First-principles data

## YTm3S6 (No. 146)
r2SCAN results
V/N: 24.4 A^3/atom